Computed values

With LDA, we obtain for C4H16Cl6N2Pt in Immm, No. 71 (-2.4% uniaxial strain along [100], other dimensions held) a calculated smallest valence-to-conduction band gap at the same k-point of 1.975 eV. Calculations on ordered Ga0.2Al0.8N in I4/m, No. 87 (-3% uniaxial strain along [100]) with r²SCAN yield a calculated smallest valence-to-conduction band gap at the same k-point of 4.644 eV. With HSE, we obtain for Sb2SO6 in Ccce a calculated smallest valence-to-conduction band gap at the same k-point of 2.785 eV and a median optical excitation energy of 7.685 eV. Calculations on Cd7BeS6Se2 in P3m1 with TASK yield a calculated smallest valence-to-conduction band gap at the same k-point of 2.128 eV. Calculations on C4 Si3 in C2/m, No. 12 with r²SCAN yield a calculated smallest valence-to-conduction band gap at the same k-point of 1.782 eV. Calculations on CdIn2SiO6 in R3 with HSE yield a calculated smallest valence-to-conduction band gap at the same k-point of 2.950 eV. Calculations on Hf1 Pd2 Se6 in C2/m, No. 12 (+2% biaxial strain in the (010) plane, other dimensions held) with r2SCAN-L yield a calculated smallest valence-to-conduction band gap at the same k-point of 0.639 eV. Calculations on C40 CrSi2 in P6222 with HSE yield a calculated smallest valence-to-conduction band gap at the same k-point of 1.633 eV. In the lab, it shows a smallest direct gap of 0.67 eV (optical absorption). With GW (G₀W₀@PBE), we obtain for Br1 Cl2 Cs3 in P-6m2, No. 187 (+1.6% uniaxial strain along [0001], other dimensions held) a calculated smallest valence-to-conduction band gap at the same k-point of 6.828 eV. Calculations on Mg2 O8 Sn5 Zn1 in P4mm, No. 99 with HSE yield a calculated smallest valence-to-conduction band gap at the same k-point of 1.746 eV. Calculations on Cd1 Cu2 Hf1 Se4 in I-42m, No. 121 with HSE yield a calculated smallest valence-to-conduction band gap at the same k-point of 2.122 eV. Calculations on Lu1 N3 W1 in C2/m, No. 12 with HSE yield a calculated smallest valence-to-conduction band gap at the same k-point of 1.546 eV. With rSCAN, we obtain for B3 In1 N4 in Cm, No. 8 a calculated smallest valence-to-conduction band gap at the same k-point of 0.510 eV. With r²SCAN, we obtain for NbV3O10 in P1 (at 6 GPa) a calculated smallest valence-to-conduction band gap at the same k-point of 1.654 eV. Calculations on LiSb3O4Br2 in Amm2 (on the lattice of LiSb3O4Cl2) with B1WC yield a calculated smallest valence-to-conduction band gap at the same k-point of 3.575 eV. Calculations on perfluoronaphthalene (C10F8) with HSE06+D3(BJ) yield a calculated smallest valence-to-conduction band gap at the same k-point of 4.015 eV. Calculations on C3H5N3O4 in Cc, No. 9 with r2SCAN+D3(BJ) yield a calculated smallest valence-to-conduction band gap at the same k-point of 4.091 eV. With LDA, we obtain for ordered Sn0.25Ge0.75S0.5Te0.25Se0.25 in Cm, No. 8 (at 1 GPa) (remark: doubtful: the gap is so narrow that the bands may be crossed or inverted) a calculated smallest valence-to-conduction band gap at the same k-point of 0.176 eV. Calculations on chalcopyrite CuBSe2 with SOGGA11-X yield a calculated smallest valence-to-conduction band gap at the same k-point of 4.343 eV and a median optical excitation energy of 8.287 eV. With RS-DDH, we obtain for Ba1 Ge7 P12 in R-3, No. 148 (+2% biaxial strain in the (0001) plane) a calculated smallest valence-to-conduction band gap at the same k-point of 1.552 eV. Calculations on Sb2 Sn1 Te4 in R-3m, No. 166 with GW (G₀W₀@r2SCAN) yield a calculated smallest valence-to-conduction band gap at the same k-point of 0.426 eV. With GW (G₀W₀@r2SCAN), we obtain for Cd3 O8 Pb5 in Cm, No. 8 a calculated smallest valence-to-conduction band gap at the same k-point of 2.734 eV. Calculations on KAlSe2 in I4/mcm with GGA-PBEsol yield a calculated smallest valence-to-conduction band gap at the same k-point of 2.896 eV. With HSE06+D3, we obtain for C10H10O4Te2 in P-1 a calculated smallest valence-to-conduction band gap at the same k-point of 3.716 eV and a hole effective mass (harmonic mean over directions) of 1.274 mₑ.